Simulation summary

Within r²SCAN+rVV10, the band of the rock of CH3 bonded to C (mixed with the twist of CH2 bonded to C and Ir; the lower in wavenumber of 2 such; 2 modes per cell) at the reacting site before the step Et* + H* → C2H6 (earlier: C2H6 dissociates at a bond to H) on pristine Ir(111) slab (lateral cell size 1.0 nm²) (remark: such values missed their lab check in r2SCAN+rVV10) is found to have a harmonic wavenumber of the lowest mode in the band of 911 cm⁻¹ and a harmonic wave number of the uppermost mode in the band of 945 cm⁻¹.